Calculated properties

According to LAK on r²SCAN geometries, an O atom (bonded to 1 In, 1 Ga and 2 Zn; 3.26 Å from the defect) at an O vacancy (charge 0; the missing O was bonded to 2 In, 1 Ga and 1 Zn; nearest metals Zn at 1.5 Å, Ga at 1.6 Å, In at 2.3 Å, In at 2.6 Å and Zn at 3.8 Å) in amorphous InGaZnO4 of low density (5.53 g/cm³) (remark: such values missed their lab check; a learned potential made the glass; the sign means little, as η is near 1) has a quadrupole coupling C_Q of ¹⁷O of -3.59 MHz.
At the r²SCAN+rVV10 level, the (100) 180° DW in polar Pca21-phase HfO2 (with the tetragonal pattern reversed and the polar layers in register) (remark: not checked against measurements) shows a wall energy of 268.1 mJ/m², a barrier for the whole wall to move one step (with oxygen crossing the cation plane) of 30.5 mJ/m², a field that removes the barrier for the whole wall to move at 0 K (with oxygen crossing the cation plane) of 3.4 MV/cm, a change in polarization across the wall (with oxygen crossing the cation plane) of 136.1 μC/cm² and an expansion across the wall of -5 pm.
At the HSE06 (partly with r²SCAN force constants) + T-matrix and Boltzmann transport level, Ge on Ga's site in beta-Ga2O3 in C2/m (tetrahedral Ga site, charge +1, no free-carrier scattering, 1e20 defects/cm³) (remark: the same calculation in r2SCAN missed its lab check on dopants that give free carriers; the defect's scattering is probably a little low) shows a mean phonon-defect scattering rate (1.5 THz) of 0.26 ns⁻¹, a mean phonon-defect scattering rate (2 THz) of 1.8 ns⁻¹, a mean phonon-defect scattering rate (3 THz) of 6.7 ns⁻¹, a mean phonon-defect scattering rate (4 THz) of 23 ns⁻¹ and a mean phonon-defect scattering rate (6 THz) of 18 ns⁻¹.
According to HSE06 on r²SCAN+rVV10 geometries, boron-doped Al0.75Sc0.25N, hexagonal BN-like polymorph with planarity enforced, 8.33% cation-site doping (film constrained in plane to the (0001) net of the wurtzite phase, equibiaxial strain -2%, alloy modeled by one Al32Sc12B4N48 SQS) (remark: this method missed its lab check) has a calculated band gap (counting any defect levels) of 3.23 eV.
At the r²SCAN with HSE06 band edges level, Bi on Si's site in beta-Si3N4 in P63/m (remark: this method missed its lab check) shows a highest stable charge of 1 e and a lowest stable charge of -3 e.
According to r²SCAN+rVV10, the reaction Ru(chd)(CO)3 → Ru(chd)(CO)3* (between the inhibitors; Ru(chd)(CO)3 = tricarbonyl(1,3-cyclohexadiene)ruthenium) at a full inhibitor layer of trimethoxy(propyl)silane (bound by Si(nPr)(OMe)3 → SiC6H15O3* + ½ H2; 1.9 per nm²) on clean (0001) surface of ruthenium (A = 1.57 nm² per cell) (remark: not checked against measurements; the inhibitors move aside, over an unknown barrier; the top may be a constrained point on the way into the layer) has a transition-state energy (relative to the separated reactants) of 0.57 eV and an activation barrier (from the adsorbed state) of 1.27 eV.
According to r²SCAN ΔSCF on r²SCAN+rVV10 geometries, an N atom (bonded to C and N, and to W of the surface) of intact adsorbed 1,2,4-triazole on pristine tungsten (110) substrate (adsorbed at a surface density of 0.88 × 10¹⁴ per cm²) (remark: not checked against measurements) has a core-level N 1s binding-energy shift (relative to N bonded to C and N in gaseous triazole, after adding the adsorbate-free surface's work function) of -2.14 eV, an initial-state part of the N 1s shift (relative to N bonded to C and N in gaseous triazole, after adding the adsorbate-free surface's work function) of 1.35 eV and a final-state (screening) part of the N 1s shift (relative to N bonded to C and N in gaseous triazole, after adding the adsorbate-free surface's work function) of -3.49 eV.
At the harmonic transition-state theory on optB88-vdW//rev-vdW-DF2 level, the reaction MoO((CH3)3CN)* → MoO* + (CH3)3CN* on Mo(111) (remark: the same calculation in rev-vdW-DF2 missed its lab check on barriers) shows a log10 of the forward rate constant in s⁻¹ (200 °C) of 0.3, a log10 of the forward rate constant in s⁻¹ (300 °C) of 2.5, a log10 of the forward rate constant in s⁻¹ (400 °C) of 4.0 and a log10 of the backward rate constant in s⁻¹ (300 °C, per site at unit coverages) of 8.3.